Crystal; Symmetry; Case; Functional; Density of states within about 0.2 eV of the Fermi energy [states/eV per atom]
WC-type NbN; P-6m2; (11-20) surface, 8.8 Å film; optB88-vdW; 0.572